With VASP (PBEsol with hybrid band edges), we obtain for CuGaSe2, doped with 10^17.2 cm⁻³ Li, grown at 900 °C with anion share 1 and copper share 1 (remark: a lower limit) a log10 of the solubility per cm³ of 21.50.